First-principles data

HSE06 ΔSCF on r2SCAN geometries gives amorphous In-Ga-Zn oxide (In:Ga:Zn = 1:3:2) (defect-free, quenched sample 4) (remark: such values missed their lab check; a learned potential made the glass) a change in the average core-level separation Eb(O 1s) − Eb(In 3d) compared with the In₂O₃ crystal of 0.41 eV, a change in the mean core-level separation Eb(O 1s) − Eb(Ga 2p) compared with the β-Ga₂O₃ crystal of -0.07 eV and a change in the average core-level separation Eb(O 1s) − Eb(Zn 2p) compared with the ZnO crystal of -0.09 eV.

r2SCAN ΔSCF gives an amorphous oxide with a metal composition of In:Ga:Zn = 4:2:3 (non-defective cell, melt-quench realization 4) (remark: such values missed their lab check; a learned potential made the glass) a change in the average core-level separation Eb(O 1s) − Eb(In 3d) compared with the In₂O₃ crystal of 0.10 eV, a change in the mean core-level separation Eb(O 1s) − Eb(Ga 2p) compared with the β-Ga₂O₃ crystal of -0.34 eV and a change in the average core-level separation Eb(O 1s) − Eb(Zn 2p) compared with the ZnO crystal of -0.36 eV.

LAK ΔSCF on r2SCAN geometries predicts that an amorphous oxide with a metal composition of In:Ga:Zn = 1:3:6 (non-defective cell, melt-quench realization 3) (remark: such values missed their lab check; a learned potential made the glass) has a change in the average core-level separation Eb(O 1s) − Eb(In 3d) compared with the In₂O₃ crystal of 0.25 eV, a change in the mean core-level separation Eb(O 1s) − Eb(Ga 2p) compared with the β-Ga₂O₃ crystal of -0.22 eV and a change in the average core-level separation Eb(O 1s) − Eb(Zn 2p) compared with the ZnO crystal of -0.23 eV.

r2SCAN ΔSCF predicts that the amorphous phase of InGaZnO₄ (270 K/ps quench) (non-defective cell, melt-quench realization 1) (remark: such values missed their lab check; a learned potential made the glass) has a change in the average core-level separation Eb(O 1s) − Eb(In 3d) compared with the In₂O₃ crystal of 0.11 eV, a change in the mean core-level separation Eb(O 1s) − Eb(Ga 2p) compared with the β-Ga₂O₃ crystal of -0.28 eV and a change in the average core-level separation Eb(O 1s) − Eb(Zn 2p) compared with the ZnO crystal of -0.38 eV.

r2SCAN ΔSCF predicts that amorphous In-Ga-Zn oxide (In:Ga:Zn = 5:1:6) (defect-free, quenched sample 3) (remark: such values missed their lab check; a learned potential made the glass) has a change in the average core-level separation Eb(O 1s) − Eb(In 3d) compared with the In₂O₃ crystal of -0.05 eV, a change in the mean core-level separation Eb(O 1s) − Eb(Ga 2p) compared with the β-Ga₂O₃ crystal of -0.44 eV and a change in the average core-level separation Eb(O 1s) − Eb(Zn 2p) compared with the ZnO crystal of -0.36 eV.

HSE06 ΔSCF on r2SCAN geometries predicts that amorphous In-Zn mixed oxide with a molar In-to-Zn ratio of 5:1 (non-defective cell, melt-quench realization 1) (remark: such values missed their lab check; a learned potential made the glass) has a change in the average core-level separation Eb(O 1s) − Eb(In 3d) compared with the In₂O₃ crystal of -0.11 eV and a change in the average core-level separation Eb(O 1s) − Eb(Zn 2p) compared with the ZnO crystal of -0.60 eV.

LAK ΔSCF on r2SCAN geometries gives amorphous In-Zn mixed oxide with a molar In-to-Zn ratio of 1:3 (non-defective cell, melt-quench realization 1) (remark: such values missed their lab check; a learned potential made the glass) a change in the average core-level separation Eb(O 1s) − Eb(In 3d) compared with the In₂O₃ crystal of -0.04 eV and a change in the average core-level separation Eb(O 1s) − Eb(Zn 2p) compared with the ZnO crystal of -0.60 eV.

r2SCAN ΔSCF predicts that amorphous In-Ga-Zn oxide (In:Ga:Zn = 1:1:2) (defect-free) (remark: such values missed their lab check; a learned potential made the glass) has a change in the mean binding-energy difference O 1s less In 3d (relative to crystalline In2O3, highest of 6 quenched samples) of 0.22 eV, a 1-standard-deviation spread of the change in the mean oxygen 1s minus indium 3d binding energy difference over 6 quenched samples of 0.04 eV, a change in the mean binding-energy difference O 1s less Zn 2p (relative to crystalline ZnO, mean over 6 quenched samples) of -0.35 eV, a change in the mean binding-energy difference O 1s less Zn 2p (relative to crystalline ZnO, lowest of 6 quenched samples) of -0.39 eV, a change in the mean binding-energy difference O 1s less Zn 2p (relative to crystalline ZnO, highest of 6 quenched samples) of -0.32 eV and a 1-standard-deviation spread of the change in the mean oxygen 1s minus zinc 2p binding energy difference over 6 quenched samples of 0.03 eV.